Simulation summary

[DFT-PBEsol] Rh2Pt in I4/mmm, (101) surface, 10.5 Å film: average DOS within approximately ±0.2 eV of the Fermi level = 1.591 states/eV per atom
[DFT-r2SCAN] Hf3RhS6 in R-3, (11-20) slab, film 9.1 angstroms in thickness: average DOS within approximately ±0.2 eV of the Fermi level = 0.280 states/eV per atom
[DFT-PBEsol] Mg2AuSn in P4/mmm, (110) slab, film 13.8 angstroms in thickness: average DOS within approximately ±0.2 eV of the Fermi level = 0.354 states/eV per atom
[r²SCAN+D3(BJ)] PtNb2Se6 in C2/m: average DOS within approximately ±0.2 eV of the Fermi level = 0.174 states/eV per atom
[DFT-PBEsol] Ti3Ir2Pd in P4/mmm: average DOS within approximately ±0.2 eV of the Fermi level = 1.097 states/eV per atom, VRH shear modulus G = 74.09 GPa, Young's modulus E in the Hill approximation = 199.5 GPa, C11 = 327.7 GPa, C12 = 149.1 GPa, C13 = 172.3 GPa
[DFT-PBEsol] Nb3Si2 in P4/mbm, (100) slab, film 6.7 angstroms in thickness: average DOS within approximately ±0.2 eV of the Fermi level = 1.039 states/eV per atom
[r²SCAN+rVV10] Zr2CrZn in P4/mmm, (110) surface, 4.6 Å film: average DOS within approximately ±0.2 eV of the Fermi level = 0.758 states/eV per atom, spin polarization around the Fermi energy = -11.50 %, largest local magnetic moment (spin contribution) = 3.300 μB
[DFT-PBEsol] Hf2TiRh3 in P4/mmm: average DOS within approximately ±0.2 eV of the Fermi level = 0.980 states/eV per atom, VRH shear modulus G = 41.43 GPa, Young's modulus E in the Hill approximation = 116.1 GPa, C11 = 223.9 GPa, C12 = 171.5 GPa, C13 = 182.4 GPa